Computed values

With r2SCAN, we obtain for SrCaZn2In2 (space group No. 164) an elastic constant C11 of 116 GPa, an elastic constant C12 of 25.0 GPa, an elastic constant C13 of 15.6 GPa, an elastic constant C33 of 64.1 GPa, an elastic constant C44 of 25.6 GPa and an elastic constant C14 of 1.5 GPa.
With r2SCAN, we obtain for Mg8Sn3Ge (space group Pm-3m) an elastic constant C11 of 95.6 GPa, an elastic constant C12 of 24.3 GPa and an elastic constant C44 of 41.3 GPa.
With r2SCAN, we obtain for Zr4Ag (space group C2/m) an elastic constant C46 of 3.1 GPa.
Calculations on Ca2Ru3O8 (space group No. 12) with r2SCAN yield an elastic constant C46 of 7.0 GPa.
Calculations on Ba2Mg3Si4 (space group C2/m) with r2SCAN yield an elastic constant C46 of 4.3 GPa.
With r2SCAN, we obtain for Gd2SiO4(CO3) (space group No. 2) an elastic constant C44 of 37.1 GPa, an elastic constant C55 of 65.7 GPa, an elastic constant C66 of 49.7 GPa, an elastic constant C14 of 10.9 GPa, an elastic constant C15 of -2.2 GPa and an elastic constant C16 of -2.2 GPa.
Calculations on CoIr2Te6 (space group No. 12) with r2SCAN yield an elastic constant C11 of 203 GPa, an elastic constant C12 of 45.0 GPa, an elastic constant C13 of 53.5 GPa, an elastic constant C22 of 166 GPa, an elastic constant C23 of 39.6 GPa and an elastic constant C33 of 110 GPa.
With r2SCAN+U, we obtain for MnFe3Cr2(PO4)6 (space group No. 1) an elastic constant C11 of 213 GPa, an elastic constant C12 of 127 GPa, an elastic constant C13 of 121 GPa, an elastic constant C22 of 233 GPa, an elastic constant C23 of 119 GPa and an elastic constant C33 of 245 GPa.
Calculations on BaInGe (space group P63/mmc) with r2SCAN yield an elastic constant C11 of 83.6 GPa, an elastic constant C12 of 24.8 GPa, an elastic constant C13 of 25.5 GPa, an elastic constant C33 of 49.3 GPa and an elastic constant C44 of 33.3 GPa.
Calculations on Fe2GaO2(BO3) (space group Pbam) with r2SCAN+U yield an elastic constant C44 of 24.0 GPa, an elastic constant C55 of 44.5 GPa and an elastic constant C66 of 95.3 GPa.
Calculations on YScZr2P4 (space group No. 10) with r2SCAN yield an elastic constant C46 of 29.9 GPa.
With r2SCAN+U+rVV10, we obtain for C2H10MoN2O10S2 (space group C2/c) an elastic constant C11 of 44.1 GPa, an elastic constant C12 of 10.2 GPa, an elastic constant C13 of 18.2 GPa, an elastic constant C22 of 57.8 GPa, an elastic constant C23 of 16.3 GPa and an elastic constant C33 of 93.9 GPa.
Calculations on tetragonal yttrium dicarbide (space group No. 139) with r2SCAN yield an elastic constant C11 of 189 GPa, an elastic constant C12 of 82.7 GPa, an elastic constant C13 of 25.6 GPa, an elastic constant C33 of 481 GPa, an elastic constant C44 of 11.6 GPa and an elastic constant C66 of 84.4 GPa.
Calculations on CoRuS4 (space group No. 14) with r2SCAN yield an elastic constant C46 of -5.6 GPa.
Calculations on NaEr(PO4)F (space group No. 12) with r2SCAN yield an elastic constant C44 of 51.8 GPa, an elastic constant C55 of 79.9 GPa, an elastic constant C66 of 32.9 GPa, an elastic constant C15 of 8.0 GPa, an elastic constant C25 of -15.2 GPa and an elastic constant C35 of 6.3 GPa.
Calculations on Ca2AuZnN (space group No. 11) with r2SCAN yield an elastic constant C44 of 38.4 GPa, an elastic constant C55 of 28.4 GPa, an elastic constant C66 of 30.6 GPa, an elastic constant C15 of 3.4 GPa, an elastic constant C25 of -13.3 GPa and an elastic constant C35 of 9.9 GPa.
Calculations on Li4PbMnO6 (space group C2) with r2SCAN+U yield an elastic constant C44 of 36.8 GPa, an elastic constant C55 of 43.1 GPa, an elastic constant C66 of 60.7 GPa, an elastic constant C15 of 13.8 GPa, an elastic constant C25 of -27.0 GPa and an elastic constant C35 of -11.0 GPa.
With r2SCAN, we obtain for La4Mg3Zn (space group No. 123) an elastic constant C11 of 50.6 GPa, an elastic constant C12 of 33.1 GPa, an elastic constant C13 of 30.4 GPa, an elastic constant C33 of 46.3 GPa, an elastic constant C44 of 36.3 GPa and an elastic constant C66 of 35.7 GPa.
With r2SCAN+rVV10, we obtain for C6H12N2O4Pd (space group No. 2) an elastic constant C11 of 24.2 GPa, an elastic constant C12 of 13.5 GPa, an elastic constant C13 of 14.9 GPa, an elastic constant C22 of 29.9 GPa, an elastic constant C23 of 9.3 GPa and an elastic constant C33 of 47.1 GPa.
Calculations on C14H21NO4 (space group No. 2) with r2SCAN+rVV10 yield an elastic constant C44 of 6.7 GPa, an elastic constant C55 of 5.5 GPa, an elastic constant C66 of 6.9 GPa, an elastic constant C14 of 0.5 GPa, an elastic constant C15 of 1.2 GPa and an elastic constant C16 of -0.9 GPa.
Calculations on Rb2YBiS4 (space group No. 10) with r2SCAN+rVV10 yield an elastic constant C46 of 12.9 GPa.
Calculations on CaSc5S6 (space group No. 12) with r2SCAN yield an elastic constant C11 of 171 GPa, an elastic constant C12 of 51.5 GPa, an elastic constant C13 of 68.4 GPa, an elastic constant C22 of 172 GPa, an elastic constant C23 of 72.0 GPa and an elastic constant C33 of 152 GPa.
Calculations on SrSb2O4 (space group No. 12) with r2SCAN+rVV10 yield an elastic constant C11 of 45.0 GPa, an elastic constant C12 of 13.1 GPa, an elastic constant C13 of 5.8 GPa, an elastic constant C22 of 141 GPa, an elastic constant C23 of 18.4 GPa and an elastic constant C33 of 26.8 GPa.
Calculations on C8H10BaN2O7 (space group No. 15) with r2SCAN+rVV10 yield an elastic constant C44 of 20.2 GPa, an elastic constant C55 of 18.3 GPa, an elastic constant C66 of 9.9 GPa, an elastic constant C15 of -3.2 GPa, an elastic constant C25 of -1.8 GPa and an elastic constant C35 of -5.9 GPa.
Calculations on Pt9ZnAl2 (space group No. 123) with r2SCAN yield an elastic constant C11 of 329 GPa, an elastic constant C12 of 201 GPa, an elastic constant C13 of 201 GPa, an elastic constant C33 of 329 GPa, an elastic constant C44 of 115 GPa and an elastic constant C66 of 114 GPa.
Calculations on HoCu4Al8 (space group No. 139) with r2SCAN yield an elastic constant C11 of 210 GPa, an elastic constant C12 of 73.0 GPa, an elastic constant C13 of 62.6 GPa, an elastic constant C33 of 219 GPa, an elastic constant C44 of 68.5 GPa and an elastic constant C66 of 83.0 GPa.
With r2SCAN+rVV10, we obtain for CdZn4Te4Se (space group No. 44) an elastic constant C44 of 31.5 GPa, an elastic constant C55 of 30.9 GPa and an elastic constant C66 of 14.2 GPa.
Calculations on Ag4Au (space group No. 12) with r2SCAN yield an elastic constant C11 of 171 GPa, an elastic constant C12 of 75.2 GPa, an elastic constant C13 of 89.9 GPa, an elastic constant C22 of 164 GPa, an elastic constant C23 of 95.2 GPa and an elastic constant C33 of 156 GPa.
With r2SCAN, we obtain for BaB4O6F2 (space group No. 14) an elastic constant C11 of 185 GPa, an elastic constant C12 of 17.7 GPa, an elastic constant C13 of 25.9 GPa, an elastic constant C22 of 45.6 GPa, an elastic constant C23 of 18.1 GPa and an elastic constant C33 of 191 GPa.
Calculations on C8H8Br2CoN2S2 (space group No. 15) with r2SCAN+rVV10 yield an elastic constant C11 of 58.2 GPa, an elastic constant C12 of 11.8 GPa, an elastic constant C13 of 30.8 GPa, an elastic constant C22 of 24.5 GPa, an elastic constant C23 of 12.1 GPa and an elastic constant C33 of 32.3 GPa.
Calculations on CaYCuS3 (space group No. 63) with r2SCAN (remark: elastically unstable) yield an elastic constant C44 of -2.5 GPa, an elastic constant C55 of 37.6 GPa and an elastic constant C66 of 40.9 GPa.
With r2SCAN, we obtain for Tb3Tl5 (space group No. 63) an elastic constant C44 of 19.2 GPa, an elastic constant C55 of 22.6 GPa and an elastic constant C66 of 32.7 GPa.